DFT results

The (100) surface plane of MgAuZn2 (space group I4/mmm) (4.0 Å thick) was studied in hybrid DFT (HSE06), where its calculated E_g equals 0.00 eV.

InP was studied in DFT (PBEsol), where its calculated E_g equals 0.57 eV. Experiment gives it a band gap of 1.35 eV (sphalerite, at Γ).

The (100) surface plane of AuSn (space group Pnma) (8.7 Å thick) was studied in hybrid DFT (HSE06), where its calculated E_g equals 0.00 eV. Experimentally, bulk AuSn (B8_1, P63/mmc) has a band gap of 0 eV (a metal, no gap).

Li2AgVS3Se (space group Cm) was studied in hybrid DFT (HSE06), where its calculated E_g equals 2.30 eV.

The (100) surface plane of PdPtGe (space group I-4m2) (6.0 Å thick) was studied in DFT (r2SCAN), where its calculated E_g equals 0.00 eV.

A (0001)-oriented slab of MoRu2 (roughly 13 Å in thickness, outermost Ru sites occupied by Fe) was studied in hybrid DFT (HSE06), where its calculated E_g equals 0.00 eV.

Within HISS+SOC, IrAsTe (space group P21/c) is found to have a calculated E_g of 1.05 eV.

Within DFT-LDA, the (010) surface plane of Pb5S2Se3 (space group Immm) (12.1 Å thick) is found to have a calculated E_g of 1.09 eV.

Within hybrid DFT (HSE06), the (010) surface of CaAuBiSe3 (space group P21/m) (6.0 Å film) is found to have a calculated E_g of 2.56 eV.

Within hybrid DFT (HSE06), the (100) surface of HgS (space group Pmmn) (6.3 Å film) is found to have a calculated E_g of 1.73 eV. Measurements on bulk HgS (hexagonal, P3121) find a band gap of 2.0 eV (300 K).

Within HISS, the (10-10) surface plane of PtPd2Te6 (space group R-3) (8.1 Å thick) is found to have a calculated E_g of 0.00 eV.

Within hybrid DFT (HSE06), the (100) surface plane of MgLaIrGe2 (space group I-4m2) (8.3 Å thick) is found to have a calculated E_g of 0.00 eV.

TeSe5 (space group C2) was studied in HSE06@PBE, where its calculated E_g equals 0.73 eV.

Within BLYP, Na3SbCo2O6 (space group C2/m) is found to have a calculated E_g of 0.00 eV.

Ti2W10Al3Cu (space group Fmm2) was studied in hybrid DFT (HSE06), where its calculated E_g equals 0.00 eV.

A (11-20) film of MgZn2P2 (about 8 Å thick (on the ordered crystal's own axes)) was studied in DFT (PBEsol), where its calculated E_g equals 0.90 eV.